Simulation summary

| Compound | Space group | System | Method | Remark | Result | measured |
|---|---|---|---|---|---|---|
| C₃Br₆ | P-1 | - | HSE06+D3(BJ) | doubtful | hole effective mass (harmonic mean over directions) 2.045 mₑ | - |
| C4H9PO4S | Pc | +2% uniaxial strain along [001] | rVV10 | - | hole effective mass (harmonic mean over directions) 1.865 mₑ; strain energy 0.103 meV per atom; tension-positive uniaxial stress 0.278 GPa | - |
| Nb₄Li₄SO₇ | Cm | biaxial ε∥ = +2.25%, (001) plane | BEEF-vdW | - | hole effective mass (harmonic mean over directions) 0.761 mₑ | - |
| GaBa₂O₃Br | P4/nmm | at 9 GPa | PBEsol | doubtful | hole effective mass (harmonic mean over directions) 2.451 mₑ | - |
| silicon monotelluride | Cmc2₁ | uniaxial [001] strain of -0.75% | LDA | doubtful: the gap is so narrow that the bands may be inverted | hole effective mass (harmonic mean over directions) 0.430 mₑ | - |
| Pt₂PN₃ | P2₁ | - | PBEsol | doubtful: the gap is so narrow that the bands may be inverted | hole effective mass (harmonic mean over directions) 0.290 mₑ | - |
| B2 strontium telluride | - | - | PBEsol | - | hole effective mass (harmonic mean over directions) 0.250 mₑ; median photon energy of the optical transitions 4.137 eV | - |
| RhTeBr | P3m1 | - | r²SCAN | doubtful | hole effective mass (harmonic mean over directions) 1.531 mₑ | - |
| sodium gold zirconium telluride NaAu₃ZrTe₄ | P-42m | biaxial ε∥ = -2.4%, (100) plane | mTASK | - | hole effective mass (harmonic mean over directions) 0.541 mₑ | - |
| cadmium lead tin sulfide CdPb₂SnS₄ | C2/m | - | TM | - | hole effective mass (harmonic mean over directions) 0.323 mₑ | - |
| PbBF5 | Pmn21 | - | r²SCAN | - | hole effective mass (harmonic mean over directions) 2.479 mₑ; median photon energy of the optical transitions 9.919 eV | - |
| HfInAlMgO₆ | R3 | - | BLYP | - | hole effective mass (harmonic mean over directions) 2.761 mₑ | - |
| Cu3AgNb4O12 | P1 | at 7.5 GPa | rMS-RPBEl | - | hole effective mass (harmonic mean over directions) 2.370 mₑ | - |
| Au₂Cs₄AsP | Amm2 | - | r²SCAN | - | hole effective mass (harmonic mean over directions) 0.895 mₑ | - |
| wurtzite cadmium selenide | - | uniaxial [1-100] strain of -2.4% | OFR2 | - | hole effective mass (harmonic mean over directions) 0.230 mₑ; strain energy 1.778 meV per atom; tension-positive uniaxial stress -0.907 GPa | unstrained CdSe (P63mc): hole mass = 0.6 m_e |
| InTlF6 | R-3 | on the lattice of InRhF6 | LDA | doubtful | hole effective mass (harmonic mean over directions) 2.111 mₑ | - |